Calculated properties

rev-vdW-DF2 predicts that the elementary step RhCl(CO)₂* → Rh(CO)₂* + Cl* on Zn-covered Rh(111) with 15.9 preadsorbed Zn atoms per nm² (periodic surface cell of 1.01 square nanometres) has a breaking Rh-Cl bond distance at the TS of 3.29 angstrom, an absolute value of the transition-state imaginary frequency, frozen slab of 24 1/cm, a net charge on the adsorbate at the saddle point (Bader partitioning) of -0.90 e and a zero-point vibrational energy correction to the forward reaction barrier of -0.01 eV.